formula & symmetry & method & result & experiment \\
\hline
cubic Zr2TcRh & Fm-3m & DFT (r2SCAN) & ΔE_f -0.70 eV/atom & - \\
monoclinic Bi2O2(SO4) & C2/c & DFT (r2SCAN) & net magnetization 0.00 μB per atom & - \\
orthorhombic DyNiGe & Pnma & DFT (r2SCAN) & volume 17.5 Å³/atom & - \\
orthorhombic Gd2Co2Cu & Immm & DFT (r2SCAN) & bulk elastic modulus 86 GPa & - \\
monoclinic Sr2CoRuO6 & C2/m & r2SCAN+U & elastic shear modulus 72 GPa; modulus of elasticity 188 GPa & - \\
cubic MnCu4Sn (111) surface & F-43m & DFT (r2SCAN) & surface energy σ 1.40 J/m² & - \\
tetragonal NdTh8 & I4/mmm & DFT (r2SCAN) & density 11.45 g/cc; energy relative to the most stable decomposition products 24 meV per atom; Fermi-level density of states 1.18 per eV per atom & - \\
monoclinic ZrSe3 & P2_1/m & hybrid DFT (HSE06) & calculated E_g (direct) 1.10 eV; calculated E_gap with SO coupling 0.63 eV & optical gap = 1.2 eV (ZrSe3 type, optical absorption) \\
orthorhombic PdPt2Zn8 & Immm & PBEsol+DMFT at 600 K with a fixed double counting, paramagnetic & gap in the paramagnetic DMFT spectral function 0.0 eV; DMFT quasiparticle mass enhancement m*/m_b 1.00; Sommerfeld parameter γ per f.u. in dynamical mean-field theory (DMFT) 7.3 mJ/(mol K²); maximum instantaneous local moment along a single axis (DMFT) 0.50 Bohr magnetons; maximum single-axis long-lived local moment of the paramagnetic phase from DMFT 0.01 Bohr magnetons & - \\
monoclinic Na2MnTiS4 (010) surface & P2/m & DFT (r2SCAN) & surface energy σ 0.47 J/m² & - \\
hexagonal YCuPb & P6_3mc & DFT (r2SCAN) & mass of S taken up in step 1 relative to initial sample mass 10.7 % & - \\
tetragonal GdGaSn2 (221) surface & P4/mmm & DFT (r2SCAN) & surface energy σ 0.71 J/m² & - \\
MnIr4 & I4/m & DFT (r2SCAN) & highest magnetic moment on any atom 3.54 Bohr magnetons; μ_0M 0.00 T; abs(P(E_F)) 0.00 %; energy of the lowest non-ferromagnetic order relative to the ferromagnetic state -109 meV per magnetic atom & - \\
B1 MgTe & - & diffusion Monte Carlo on cohesion (with LDA's fixed nodes, against r2SCAN+rVV10) & cohesive energy correction ΔE_coh from diffusion quantum Monte Carlo -0.15 eV/atom & - \\
orthorhombic GaAl4Sb5 & Imm2 & DFT (r2SCAN) & elastic shear modulus 33 GPa; modulus of elasticity 83 GPa & - \\
cubic Mg6VO8 & Fm-3m & DFT (HSE06) & bandgap of the HSE06 calculation used as input to G0W0 2.77 eV & - \\